DFT results

## ZnInAlF6 [Imma], holes in the valence band
HSE06 + SOC results
remark: The holes are so heavy that they may hop rather than move in bands, which the calculation assumes
Seebeck coefficient S at T = 300 K and doping concentration 1e+18 cm⁻³: 778 μV/K
Seebeck coefficient S at T = 300 K and doping concentration 1e+19 cm⁻³: 579 μV/K
Seebeck coefficient S at T = 300 K and doping concentration 1e+20 cm⁻³: 380 μV/K
Seebeck coefficient S at T = 300 K and doping concentration 1e+21 cm⁻³: 178 μV/K

## ordered CdTe0.5Se0.5 [I-42d], electrons in the conduction band
HSE06 + SOC results
Seebeck coefficient S at T = 900 K and doping concentration 1e+18 cm⁻³: -355 μV/K
Seebeck coefficient S at T = 900 K and doping concentration 1e+19 cm⁻³: -173 μV/K

## MgCdTe2 [Amm2], at 300 K
r2SCAN+rVV10 results
lattice thermal conductivity (κ_l) along [100]: 4.0 W m-1 K-1
κ_lat (b axis): 1.5 W m-1 K-1
lattice thermal conductivity along [001]: 1.5 W m-1 K-1

## 211 MAX phase Cr2AlC, C 1s core electrons, reference: graphite, in space group 194
DFT (r2SCAN) results
E_B referred to the Fermi level: 282.59 eV
core-level ΔE_b: -1.81 eV
ΔBE (initial-state contribution): -0.54 eV
final-state relaxation component of ΔBE: -1.27 eV

## AgPdZr2F11 [C2/m]
r2SCAN and HSE06 results
remark: has imaginary modes
optical permittivity ε_opt: 2.38
ionic dielectric constant: 7.09
refr. index: 1.54
optical birefringence: 0.028
normal-incidence reflectivity from ε_∞: 0.046
electronic polarizability: 17.5 Å³ per formula unit

## NaCl-type ScSe
DFT (r2SCAN) results
highest lattice vibrational frequency: 239 1/cm
average phonon frequency ⟨ω⟩: 154 1/cm
Debye temperature from the mean phonon frequency: 295 K
maximum phonon gap: 0 1/cm
zero-point energy correction: 28.6 meV per atom
isochoric specific heat capacity (298 K): 0.382 J/(g K)

## V6Ni16Si7 [Fm-3m]
DFT (r2SCAN) results
rms vibrational amplitude of vanadium along a single axis at T = 0 K: 0.045 Å
rms vibrational amplitude of nickel along a single axis at T = 0 K: 0.038 Å
rms vibrational amplitude of silicon along a single axis at T = 0 K: 0.045 Å

## LaPtGa [Pnma]
DFT (r2SCAN) results
rms vibrational amplitude of lanthanum along a single axis at T = 0 K: 0.038 Å
rms vibrational amplitude of platinum along a single axis at T = 0 K: 0.035 Å
rms vibrational amplitude of gallium along a single axis at T = 0 K: 0.045 Å

## AgCr2S4 [Fd-3m], at 600 K
DFT (r2SCAN) results
remark: metallic, and in good metals electrons carry most of the heat; the lattice part leaves out scattering by electrons, so may be too high
phononic part of the thermal conductivity: 3.4 W m-1 K-1
isotopically pure κ_ph: 3.4 W m-1 K-1
lattice thermal conductivity at a grain size of 100 nm: 2.3 W m-1 K-1
phonon thermal diffusivity D_ph: 1.6 mm²/s
isochoric heat capacity per unit volume: 2.16 MJ/(m³ K)
C_v-weighted anharmonic phonon linewidth as % of frequency: 2.3

## NaCuZrS3 [Cmcm], holes in the valence band
HSE06 + SOC results
Seebeck coefficient S at T = 600 K and doping concentration 1e+18 cm⁻³: 607 μV/K
Seebeck coefficient S at T = 600 K and doping concentration 1e+19 cm⁻³: 409 μV/K
Seebeck coefficient S at T = 600 K and doping concentration 1e+20 cm⁻³: 215 μV/K
Seebeck coefficient S at T = 600 K and doping concentration 1e+21 cm⁻³: 77 μV/K

## CsGdMo2O8 [P2/c], temp. 300 K
DFT (r2SCAN) results
intragranular κ_lat along the a axis (grain size 100 nm): 0.47 W m-1 K-1
κ_L ∥ b (within one 100 nm grain): 1.1 W m-1 K-1
lattice contribution to the thermal conductivity along c within one grain of size 100 nm: 1.5 W m-1 K-1

## CaMgIn4S8 [R3m]
HSE06 + SOC results
Seebeck coefficient S of the undoped material at 900 K: -765 μV/K